First-principles data

Crystal, Symmetry, System, lab value, Theory, E_vac − E_CBM [eV]
(010) ordered In0.75Al0.25P surface, Cm, 6.2 Å film, -, PBE, 4.6
(010) ordered In0.75Ga0.25N surface, Cm, 8.6 Å film, -, PBEsol+D3(BJ), 4.7
(010) GeMgP2 surface, Pna21, 4.1 Å film, -, PBE+D3(BJ), 4.0
(010) SSn surface, Pnma, 6.0 Å film, "SSn (Pnma): electron affinity 3.65 eV (single crystal, 300 K, XPS and IPES)", HSE06, 4.1